We ran PBE0@PBE on ordered In₀.₅Ga₀.₂₅Al₀.₂₅N (Cm, monoclinic) and found that its theoretical band gap is 2.34 eV.

Experimentally, unstrained AgSbSe2 (Fm-3m) has a band gap of 0.58 eV (298 K). We ran GGA-PBEsol on AgSbSe2 (R-3m) (on the lattice of AgAsSe2) and found that its theoretical band gap is 0.00 eV.

When niobium vanadium oxide (NbVO₅) (Cm, monoclinic) (at 12 GPa) is calculated with GGA-PBEsol, the effective mass of electrons is 1.00 mₑ.

Experimentally, Li3Sb (P63/mmc) has a band gap of 1.0 eV (hexagonal, n-type photocathode). When α-lithium antimonide is calculated with GW (G0W0 from PBE), the theoretical band gap is 1.08 eV.